First-principles data

C$_3$Nb$_2$Ta (C2/m), Si dopant on a C site (site 1 of 2), 1 in 18 by HSE06 -> substitution energy E$_{sub}$ 3.55 eV